WPt3 (P6_3/mmc), constrained to the WRh3 lattice | r2SCAN | density of states within about 0.2 eV of the Fermi level 0.570 states/eV per atom
HfH4 (C2/c), under an applied pressure of 2 GPa | r2SCAN-L | density of states within about 0.2 eV of the Fermi level 0.046 states/eV per atom
iridium diboride (Pmmn), under an applied pressure of 5 GPa | r2SCAN | density of states within about 0.2 eV of the Fermi level 0.258 states/eV per atom
ordered Mg0.25Zn0.75Se0.5Te0.5 (Cmmm) | BEEF-vdW | density of states within about 0.2 eV of the Fermi level 0.325 states/eV per atom
Au2Pb3 (P6_3/mmc), -0.5% equibiaxial strain in (0001) | vdW-DF | density of states within about 0.2 eV of the Fermi level 0.538 states/eV per atom | energy relative to the unstrained cell -0.113 meV/atom | mean in-plane stress, positive in tension -0.206 GPa
211 MAX phase Ti2AlC, [0001] axis strained by +2%, remaining dimensions unchanged | WC | density of states within about 0.2 eV of the Fermi level 0.360 states/eV per atom
ordered Ta0.25Nb0.75B (Pm-3m) | HSE06 | density of states within about 0.2 eV of the Fermi level 0.139 states/eV per atom
Ta3Os (Pm-3n) | OFR2 | density of states within about 0.2 eV of the Fermi level 0.580 states/eV per atom